DFT results

[r²SCAN+SOC] tetragonal Ru2ZnAl3 (space group P4/mmm), Ag substitutional on Zn, 1 in every 4 substituted: substitution energy = 0.30 eV
[MACE-MPA-0 (machine-learned potential)] tetragonal Ag3Cu4 (space group I4/mmm), Ni substitutional on Ag (12-fold site), 1 in every 15 substituted: substitution energy = 0.72 eV
[mBEEF] cubic MgHfNiCu (space group F-43m), Cd substitutional on Cu, 1 in every 8 substituted (remark: doubtful: it includes the strain energy of another functional's geometry): substitution energy = 0.69 eV
[rev-vdW-DF2] tetragonal MgCu2SnTe4 (space group I-42m), Pb substitutional on Sn, 1 in every 4 substituted (remark: doubtful: it includes the strain energy of another functional's geometry): substitution energy = 0.45 eV
[MACE-MPA-0 (machine-learned potential)] tetragonal SrAu2Ag2 (space group I4/mmm), Li substitutional on Ag, 1 in every 10 substituted: substitution energy = -0.66 eV
[DFT (r2SCAN)] tetragonal NbMoSn4 (space group I4/mcm), Bi substitutional on Sn, 1 in every 16 substituted: substitution energy = 0.35 eV
[r²SCAN+rVV10+SOC] monoclinic Ti2CoCu3Al2 (space group Pm), Hg substitutional on Al (5-fold site), 1 in every 8 substituted (remark: doubtful: it includes the strain energy of another functional's geometry): substitution energy = 1.07 eV
[DFT (r2SCAN)] monoclinic Sc5S7 (space group C2/m), O substitutional on S (site 4 of 4), 1 in every 21 substituted: substitution energy = -1.26 eV
[PET-OMAD-S (machine-learned potential)] Cr3Si-type V3Pt, Ta substitutional on vanadium, 1 in every 24 substituted: substitution energy = 0.21 eV
[hybrid DFT (HSE06)] ZrPtGa (space group P-62c), Sc substituting for Zr, 1 in 12: substitution energy = -0.19 eV
[rev-vdW-DF2] monoclinic PtPdTe2Se2 (space group Pc), I substitutional on Te (next to 1 Pd, 2 Pt and 1 Se), 1 in every 8 substituted (remark: doubtful: it includes the strain energy of another functional's geometry): substitution energy = 0.26 eV
[DFT (r2SCAN)] Sr4Hf3ZrO12 (space group P-1), N substituting for O (site 6 of 6), 1 in 24: substitution energy = 5.61 eV
[DFT (LDA)] orthorhombic CdIn2Se4 (space group Fmm2), Pb substitutional on In (site 2 of 2), 1 in every 8 substituted (remark: doubtful: it includes the strain energy of another functional's geometry): substitution energy = 1.27 eV
[DFT (r2SCAN)] CoPdAu2In (space group P3m1), Hg substituting for In, 1 in 6: substitution energy = 0.86 eV
[r²SCAN+rVV10] chalcopyrite CdSnAs2 (space group I-42d), Mo substituting for Sn, 1 in 8 (remark: doubtful: it includes the strain energy of another functional's geometry): substitution energy = 1.56 eV
[MS0] tetragonal InGaAl2P4 (space group I-42m), Sn substitutional on Al, 1 in every 16 substituted (remark: doubtful: it includes the strain energy of another functional's geometry): substitution energy = 2.85 eV
[hybrid DFT (HSE06)] triclinic Sr3Pt4Ga7 (space group P-1), Fe substitutional on Pt (5-fold site), 1 in every 8 substituted (remark: doubtful): substitution energy = 2.61 eV
[PET-OMat-S (machine-learned potential)] tetragonal BaMg2Ge2 (space group I4/mmm), Sn substitutional on Mg, 1 in every 10 substituted: substitution energy = 0.70 eV
[r²SCAN+rVV10] cubic Rb2LiInF6 (space group Fm-3m), Tl substitutional on Rb, 1 in every 8 substituted: substitution energy = 2.42 eV
[SevenNet-0 (machine-learned potential)] cubic Ni6Zn2C (space group Fm-3m), Ag substitutional on Zn, 1 in every 8 substituted: substitution energy = 1.23 eV
[hybrid DFT (HSE06)] rhombohedral Pt3B2 (space group R-3c), N substitutional on B, 1 in every 16 substituted: substitution energy = 4.91 eV
[DFT (LDA)] monoclinic Ga8P2As5Sb (space group Pm), Zn substitutional on Ga (site 5 of 8), 1 in every 16 substituted (remark: doubtful: it includes the strain energy of another functional's geometry): substitution energy = 0.50 eV
[PET-OMat-S (machine-learned potential)] trigonal In3B3P5As (space group P3m1), Cd substitutional on In (site 2 of 3), 1 in every 9 substituted: substitution energy = 0.17 eV
[DFT (PBEsol)] cubic Ti6PtAu (space group Pm-3), Zn substitutional on Au, 1 in every 4 substituted: substitution energy = 1.11 eV